Simulation summary

MACE-MPA-0 (machine-learned potential) run on tetragonal RbNbAsO5Cl [P4/nmm] finished: formation energy per atom = -2.05 eV atom⁻¹
vdW-DF2 run on monoclinic Nb2VS6 [Cm] finished: formation energy per atom = -1.11 eV atom⁻¹
mBEEF run on monoclinic Bi2Se3O10 [C2/c] (remark: doubtful: it includes the strain energy of another functional's geometry) finished: formation energy per atom = -1.08 eV atom⁻¹
WC run on tetragonal MgPt5Ag2 [I4/mmm] (remark: doubtful: it includes the strain energy of another functional's geometry) finished: formation energy per atom = -0.26 eV atom⁻¹
SevenNet-l3i5 (machine-learned potential) run on monoclinic CoRhPtAl4 [C2/m] finished: formation energy per atom = -0.81 eV atom⁻¹
MACE-MPA-0 (machine-learned potential) run on LaY3LuP5 [Cm] finished: formation energy per atom = -1.59 eV atom⁻¹
r2SCAN+rVV10 run on tetragonal Sc5CoAg4 [P4/mmm] finished: formation energy per atom = -0.29 eV atom⁻¹
r²SCAN run on tetragonal Zr5ScSn2 [I4/mmm] finished: formation energy per atom = -0.41 eV atom⁻¹
r²SCAN run on rhombohedral Ni3ZnO7 [R-3] finished: formation energy per atom = -1.04 eV atom⁻¹
rev-vdW-DF2 run on monoclinic SbAs3Se8 [Cm] finished: formation energy per atom = -0.11 eV atom⁻¹
PET-MAD-S 1.6 (machine-learned potential) run on rhombohedral BaCu4P2 [R-3m] finished: formation energy per atom = -0.45 eV atom⁻¹
HSE run on Ir3Si2 [P-3m1] (remark: doubtful: it includes the strain energy of another functional's geometry) finished: formation energy per atom = -0.81 eV atom⁻¹
GGA-PBEsol run on monoclinic Zr2Mo3Si4 [P21/c] finished: formation energy per atom = -0.77 eV atom⁻¹
SCAN+rVV10 run on monoclinic HfVW2O10 [Cm] (remark: doubtful: it includes the strain energy of another functional's geometry) finished: formation energy per atom = -2.64 eV atom⁻¹
DFT-LDA run on tetragonal Hf2VGe2 [P4/mbm] (remark: doubtful: it includes the strain energy of another functional's geometry) finished: formation energy per atom = -0.64 eV atom⁻¹
mBEEF run on monoclinic Mg4La6BC [C2/m] (remark: doubtful: it includes the strain energy of another functional's geometry) finished: formation energy per atom = -0.07 eV atom⁻¹
SevenNet-0 (machine-learned potential) run on cubic NiSb2 [Pa-3] finished: formation energy per atom = -0.22 eV atom⁻¹; vs experimental value: NiSb2 (ε, Pnnm): formation enthalpy -74.1 kJ/mol
GGA-PBEsol run on tetragonal Sc2TiNbGe2 [P-4m2] finished: formation energy per atom = -0.75 eV atom⁻¹
r²SCAN run on tetragonal NbMoN [P4/nmm] finished: formation energy per atom = -0.90 eV atom⁻¹
BEEF-vdW run on orthorhombic Mn4PdNi5 [Pmmm] finished: formation energy per atom = -0.08 eV atom⁻¹
GGA-PBEsol run on tetragonal ordered Zn0.2Cd0.8S [I-4] finished: formation energy per atom = -0.65 eV atom⁻¹
DFT-LDA run on orthorhombic FeRuPd2Ni4B4 [Amm2] (remark: doubtful: it includes the strain energy of another functional's geometry) finished: formation energy per atom = -0.15 eV atom⁻¹
MS1 run on orthorhombic MgHg4Se3STe [C2221] (remark: doubtful: it includes the strain energy of another functional's geometry) finished: formation energy per atom = -0.45 eV atom⁻¹
DFT-LDA run on hexagonal Ni6Ge2Si [P-62m] (remark: doubtful: it includes the strain energy of another functional's geometry) finished: formation energy per atom = -0.41 eV atom⁻¹